DFT results

Q: What does r2SCAN molecular dynamics give for the recoil ejection of H from the surface of β-Si3N4(10-10) surface with 4.5 NH2/nm² and 4.5 NH/nm² (single recoil event of 5.526 eV, outermost H knocked outward at 0° to the surface normal, 1 H-N bond to the substrate, 1.32 nm² supercell at 0 K)?
A: The potential energy gained by the system at time 1.73 fs is 1.51 eV, the potential energy gained by the system at time 4 fs is 3.60 eV, the potential energy gained by the system at time 8.28 fs is 4.67 eV, the potential energy gained by the system at time 15.24 fs is 4.93 eV, the potential energy gained by the system at time 22.51 fs is 4.92 eV and the potential energy gained by the system at time 29.81 fs is 4.86 eV.

Task: estimate the r2SCAN molecular dynamics result for one impact of a neutral 50 eV Ar atom on Cl-terminated Si(100)-(2×1) (one Cl per dimer atom) (incident at 55° from the normal, on a line that passes 1.76 Å from Cl 1.9 Å above the top and 0.50 Å from Cl 1.9 Å above the top, slab at 0 K, depths below the host's highest atom, negative above it) (remark: one trajectory, not a mean).
Answer: potential energy gained by the system at time 0.8 fs -0.02 eV, potential energy gained by the system at time 5 fs 0.05 eV, potential energy gained by the system at time 9.2 fs 0.50 eV, potential energy gained by the system at time 13.4 fs 2.17 eV, potential energy gained by the system at time 17.8 fs 4.57 eV and potential energy gained by the system at time 22.2 fs 4.10 eV

Q: What does r2SCAN molecular dynamics give for one impact of a neutral 8 eV He atom on clean W(100) (incidence along the surface normal, impact parameter 1.36 Å with respect to first-layer W and 1.23 Å with respect to W at 1.5 Å depth, surface temperature 0 K, depth counted downward from the top host atom) (remark: one trajectory, not a mean)?
A: The potential energy gained by the system at time 100.5 fs is 0.75 eV.